{"compound": "Al9FeMg3Si5", "space_group": "P-62m", "system": "Zn replacing Al (ZnAl) (3-fold site), site fraction 1/18", "method": "vdW-DF3-opt1", "density of states within about 0.4 eV of the Fermi energy [states/eV per atom]": 0.231}